{"compound": "adsorbed AlH(N(CH₃)₃) on W(110)", "method": "rev-vdW-DF2", "smallest bond length between Al of the adsorbate and W of the surface [Å]": 2.54, "smallest bond length between H of the adsorbate and W of the surface [Å]": 1.85, "r(Al–N) within the adsorbate [Å]": 2.02, "r(C–N) within the adsorbate [Å]": 1.49, "r(Al–H) within the adsorbate [Å]": 1.79}